1. Ru (ruthenium metal) [P63/mmc], Nb solute–vacancy exchange jump into a neighboring Ru site, migration path of 2.7 Å, initial-to-final site vector (1, 1, 0) in crystal coordinates: PBEsol (remark: not checked against measurements) migration barrier 1.47 eV